r2SCAN+rVV10 run on ammonium metaarsenite (space group P21/c) finished: mean N Bader volume = 16.0 Å^3, mean H Bader volume = 2.3 Å^3, mean As Bader volume = 18.7 Å^3, mean O Bader volume = 15.0 Å^3
r2SCAN meta-GGA run on BaAlGe (space group P63/mmc) finished: mean Ba Bader volume = 29.7 Å^3, mean Al Bader volume = 16.9 Å^3, mean Ge Bader volume = 38.8 Å^3
r2SCAN meta-GGA run on Zr3NiAl2C (space group Fd-3m) finished: mean Zr Bader volume = 14.8 Å^3, mean Ni Bader volume = 22.9 Å^3, mean Al Bader volume = 14.6 Å^3, mean C Bader volume = 14.8 Å^3
r2SCAN meta-GGA run on Na3PO3Se (space group R3c) finished: mean Na Bader volume = 9.0 Å^3, mean P Bader volume = 5.1 Å^3, mean O Bader volume = 18.0 Å^3, mean Se Bader volume = 38.7 Å^3
r2SCAN meta-GGA run on Ta3RuRh2 (space group Imma) finished: mean Ta Bader volume = 13.7 Å^3, mean Ru Bader volume = 17.7 Å^3, mean Rh Bader volume = 17.6 Å^3
r2SCAN meta-GGA run on SrPt3Al5 (space group Cmcm) finished: mean Sr Bader volume = 19.6 Å^3, mean Pt Bader volume = 37.1 Å^3, mean Al Bader volume = 7.5 Å^3
r2SCAN+rVV10 run on Rb8SnO6 (space group P63cm) finished: mean Rb Bader volume = 26.9 Å^3, mean Sn Bader volume = 15.4 Å^3, mean O Bader volume = 20.8 Å^3
r2SCAN meta-GGA run on NdNi4Si (space group Cmmm) finished: mean Nd Bader volume = 17.4 Å^3, mean Ni Bader volume = 13.0 Å^3, mean Si Bader volume = 13.6 Å^3
r2SCAN meta-GGA run on Cr4As3 (space group Cm) finished: mean Cr Bader volume = 11.7 Å^3, mean As Bader volume = 22.3 Å^3
r2SCAN+rVV10 run on C4N4S3 (space group Pbcn) finished: mean C Bader volume = 9.3 Å^3, mean N Bader volume = 18.6 Å^3, mean S Bader volume = 19.4 Å^3
r2SCAN meta-GGA run on YZn3 (space group Pnma) finished: mean Y Bader volume = 16.1 Å^3, mean Zn Bader volume = 18.7 Å^3
r2SCAN meta-GGA run on Hf3Ti2Pt3 (space group P63/mcm) finished: mean Hf Bader volume = 15.5 Å^3, mean Ti Bader volume = 10.1 Å^3, mean Pt Bader volume = 25.7 Å^3
r2SCAN meta-GGA run on ScZr2Co2 (space group P4/mbm) finished: mean Sc Bader volume = 13.7 Å^3, mean Zr Bader volume = 16.3 Å^3, mean Co Bader volume = 21.2 Å^3
r2SCAN+rVV10 run on La3AgN (space group Pnma) finished: mean La Bader volume = 25.4 Å^3, mean Ag Bader volume = 36.9 Å^3, mean N Bader volume = 15.7 Å^3
r2SCAN meta-GGA run on HfRu5Al4 (space group P4/mmm) finished: mean Hf Bader volume = 11.9 Å^3, mean Ru Bader volume = 21.4 Å^3, mean Al Bader volume = 5.4 Å^3
r2SCAN meta-GGA run on Ta2RhIrGe2 (space group Pm) finished: mean Ta Bader volume = 14.5 Å^3, mean Rh Bader volume = 19.8 Å^3, mean Ir Bader volume = 22.6 Å^3, mean Ge Bader volume = 17.2 Å^3
r2SCAN+rVV10 run on BaPdAgSb2 (space group I-4m2) finished: mean Ba Bader volume = 26.9 Å^3, mean Pd Bader volume = 22.8 Å^3, mean Ag Bader volume = 21.2 Å^3, mean Sb Bader volume = 28.5 Å^3
r2SCAN meta-GGA run on CuSeF (space group Pmn21) finished: mean Cu Bader volume = 10.8 Å^3, mean Se Bader volume = 21.8 Å^3, mean F Bader volume = 12.7 Å^3
r2SCAN+U run on BaSr3Co4O12 (space group P1) finished: mean Ba Bader volume = 21.8 Å^3, mean Sr Bader volume = 16.7 Å^3, mean Co Bader volume = 6.6 Å^3, mean O Bader volume = 12.7 Å^3
r2SCAN meta-GGA run on Sr3Ag2In9 (space group Immm) finished: mean Sr Bader volume = 20.6 Å^3, mean Ag Bader volume = 24.5 Å^3, mean In Bader volume = 28.8 Å^3
r2SCAN meta-GGA run on HfTa2Co9 (space group R-3m) finished: mean Hf Bader volume = 13.5 Å^3, mean Ta Bader volume = 14.7 Å^3, mean Co Bader volume = 12.2 Å^3
r2SCAN meta-GGA run on Ta7Mo (space group Cmmm) finished: mean Ta Bader volume = 17.6 Å^3, mean Mo Bader volume = 18.2 Å^3
r2SCAN meta-GGA run on KZrVO5 (space group C2/c) finished: mean K Bader volume = 18.5 Å^3, mean Zr Bader volume = 10.4 Å^3, mean V Bader volume = 7.6 Å^3, mean O Bader volume = 16.6 Å^3
r2SCAN meta-GGA run on ZrFe2CP (space group Cmcm) finished: mean Zr Bader volume = 12.4 Å^3, mean Fe Bader volume = 10.3 Å^3, mean C Bader volume = 11.9 Å^3, mean P Bader volume = 15.7 Å^3
r2SCAN+U run on bismuth nickelate (space group R-3) finished: mean Bi Bader volume = 15.8 Å^3, mean Ni Bader volume = 9.3 Å^3, mean O Bader volume = 12.6 Å^3
r2SCAN meta-GGA run on Zr3FeGe3 (space group C2/m) finished: mean Zr Bader volume = 15.6 Å^3, mean Fe Bader volume = 13.9 Å^3, mean Ge Bader volume = 21.2 Å^3
r2SCAN meta-GGA run on Sc5MnIr6 (space group Immm) finished: mean Sc Bader volume = 9.3 Å^3, mean Mn Bader volume = 10.8 Å^3, mean Ir Bader volume = 22.8 Å^3
r2SCAN meta-GGA run on YCoIr2Ga4 (space group R-3m) finished: mean Y Bader volume = 15.9 Å^3, mean Co Bader volume = 11.4 Å^3, mean Ir Bader volume = 22.6 Å^3, mean Ga Bader volume = 13.9 Å^3
r2SCAN meta-GGA run on La2Ir2AsPO2 (space group P4mm) finished: mean La Bader volume = 19.2 Å^3, mean Ir Bader volume = 19.5 Å^3, mean As Bader volume = 20.6 Å^3, mean P Bader volume = 18.0 Å^3, mean O Bader volume = 13.2 Å^3
r2SCAN+U+rVV10 run on NaWBr6 (space group C2/c) finished: mean Na Bader volume = 10.8 Å^3, mean W Bader volume = 13.3 Å^3, mean Br Bader volume = 35.8 Å^3
r2SCAN meta-GGA run on AgZn4Ga5 (space group C2/m) finished: mean Ag Bader volume = 17.8 Å^3, mean Zn Bader volume = 15.0 Å^3, mean Ga Bader volume = 17.9 Å^3
r2SCAN meta-GGA run on YbTl (space group Pm-3m) finished: mean Yb Bader volume = 18.8 Å^3, mean Tl Bader volume = 36.0 Å^3